{"compound": "monoclinic HfO₂(1̄11) hydroxylated to 2.3 bridged and 2.3 terminal OH groups/nm²", "system": "surface Hf atom (bonded to 6 O, and to O of the adsorbate; 1.5 Å below the adsorbate-free surface's top heavy atom) beside the adsorbed product of the step O-AlMe(OiPr)* + H2O → O-Al(OH)(OiPr)* + CH4 (earlier: AlMe2(OiPr) monomer binds at O-H and loses Me as CH4), surface coverage 0.76 nm⁻²", "method": "r2SCAN ΔSCF on r2SCAN+rVV10 geometries", "remark": "its lab check passed, but had no case like this; its calibration, in a metal, may not carry over; the product may have lower forms; less sure for a transition metal in a compound", "BE(Hf 4f7/2) relative to E_vac of the surface prior to adsorption (single-line experimental calibration) [eV]": 21.56}